| compound | symmetry | system | method | surface energy [J/m2] |
|---|---|---|---|---|
| cubic germanium dioxide | Pa$\bar{3}$, No. 205 | (001) slab, 4.8 Å thick film | GGA-PBE | 0.95 |